DFT results

1. CrC16S7F48 (Cm, no. 8): HSE06 calculated band gap 3.90 eV
2. Rb16B8O21 (P1, no. 1): HSE06 calculated band gap 4.79 eV
3. ZnGa3Ge2As3Te (P-3m1, no. 164): r2SCAN net moment 0.00 μB/atom
4. CuRu2O6 (P321, no. 150): r2SCAN energy of formation -0.98 eV/atom
5. ordered Mg0.5Cd0.5Te (Pna2_1, no. 33): r2SCAN+rVV10 energy of formation -0.77 eV/atom
6. NbMoNi3Si (P6_3mc, no. 186): r2SCAN bulk modulus 241 GPa
7. ordered BSe0.5S0.5 (R3m, no. 160): HSEsol net moment 0.00 μB/atom
8. Ti4AgGa7Al4 (Immm, no. 71): r2SCAN volume 15.3 Å³/atom